Crystal  Space group  Case  Functional  Remark  Result
ZrTi$_{2}$C  Cmmm  -  WC  doubtful: it includes the strain energy of another functional's geometry  formation energy -0.45 eV per atom
TaTiW2  Fm-3m  -  r2SCAN  -  volume 16.4 Å³ per atom
FeCo8  I4/mmm  -  EAM (force field)  -  volume 11.2 Å³ per atom
bismuth monotelluride  P6$_{3}$/mmc  -  r2SCAN  -  computed band gap 0.00 eV
Hf$_{2}$TaWC$_{4}$  C2/m  -  r2SCAN  -  volume 11.5 Å³ per atom
Ba$_{5}$ZnCd$_{5}$  Amm2  +1% (001) biaxial strain  r2SCAN  -  longest distance from Zn to its first shell of neighbours 2.837 Å; strain normal to the (001) plane -0.999 %
SnBe$_{3}$S$_{3}$Se  Pmm2  -  r2SCAN  -  hole mass (harmonic mean over directions) 0.509 m_e
LaHgSbS  R$\bar{3}$m  -  PBEsol  -  computed band gap 0.00 eV
Ti2GaC  R3m  -2% uniaxial strain along [1-100]  SevenNet-0 (machine-learned potential)  -  volume 13.7 Å³ per atom
Sr2ZrNi3Sb4  P-4m2  -  PBEsol  -  density of states within about 0.2 eV of the Fermi level 0.481 states/eV per atom; shear modulus (Hill average) 31.86 GPa; Young's modulus (Hill average) 84.77 GPa; elastic constant C11 123.3 GPa; elastic constant C12 61.35 GPa; elastic constant C13 62.34 GPa
MgSn5O6  P4mm  +1% biaxial strain in the (001) plane  r2SCAN+D3(BJ)  -  strain normal to the (001) plane -0.904 %
ZrGa6  Fm-3m  -  PBEsol  -  density of states within about 0.2 eV of the Fermi level 0.456 states/eV per atom